Computed values

With SevenNet-l3i5 (machine-learned potential), we obtain for ScAlSe3 (P63/mmc, hexagonal) a bulk modulus K of 63 GPa.

Calculations on TaNbN2 (P4/mmm, tetragonal) with PBE yield a Debye temperature Θ_D from the average sound velocity of 488.6 K.

Calculations on Rb4SnS4 (P-43m, cubic) with PET-MAD-S 1.6 (machine-learned potential) yield a polycrystalline shear modulus in the Voigt-Reuss-Hill approximation of 11.47 GPa, a VRH-averaged elastic modulus E of 28.18 GPa, an elastic stiffness coefficient c11 of 38.18 GPa, an elastic stiffness coefficient c12 of 6.82 GPa, an elastic stiffness coefficient c44 of 9.29 GPa and a ν_H of 0.228.

Calculations on TaSSe (P-6m2, hexagonal) with PBE+D3(BJ) yield a density of electronic states g(E) within roughly 0.2 eV on either side of the Fermi level of 0.787 states/eV per atom.

With PBE, we obtain for MgZnO2 (R-3m, rhombohedral) a total energy with respect to the Pmc21 structure of 43.90 meV/atom.

With r2SCAN, we obtain for SiGe7 (P-43m, cubic) (biaxial ε_∥ = -2%, (110) plane) a cell volume per atom of 21.8 A^3/atom.

Calculations on HfTi3O8 (C222, orthorhombic) (biaxial ε_∥ = +3%, (010) plane) with PBEsol yield an average in-plane normal stress (+ tensile, − compressive) of 8.557 GPa.

With PBEsol, we obtain for Sr3CuFe2O6 (P4/mmm) (-0.8% biaxial strain in the (001) plane) a density of electronic states g(E) within roughly 0.4 eV on either side of the Fermi level of 0.428 states/eV per atom, a degree of spin polarisation around E_F of -57.28 %, a largest local spin magnetic moment μ_spin of 2.415 μ_B, a strain energy E_s of 1.620 meV/atom and an average in-plane normal stress (+ tensile, − compressive) of -2.468 GPa.

With rSCAN, we obtain for dichromium pentafluoride (C2/c, monoclinic) a net magnetic moment μ of 1.00 μB per atom.

Calculations on Ta2Nb2Si3Ge (Pm) (+1.5% biaxial strain in the (001) plane) with PBEsol yield a longest Ta bond length in the first coordination shell of 3.277 Å and a strain perpendicular to the (001) plane of -1.695 %.

With PBEsol, we obtain for a 2D sheet of InGaSSe (+0.5% in-plane biaxial strain) an electron affinity of 4.54 eV.

Calculations on Sc2TiSiO7 (Cm) (+1% uniaxial strain along [100], other dimensions held) with PBEsol yield a calculated minimum vertical band gap of 4.146 eV.